Simulation summary

## CaPd2P [Cmcm, No. 63]
r2SCAN meta-GGA results
reflectivity for light of wavelength 450 nm: 38 %
reflectivity for light of wavelength 550 nm: 43 %
reflectivity for light of wavelength 633 nm: 47 %
reflectivity for light of wavelength 650 nm: 48 %

## CaRh5Sb2 [Immm, No. 71]
r2SCAN meta-GGA results
reflectivity for light of wavelength 450 nm: 55 %
reflectivity for light of wavelength 550 nm: 61 %
reflectivity for light of wavelength 633 nm: 62 %
reflectivity for light of wavelength 650 nm: 61 %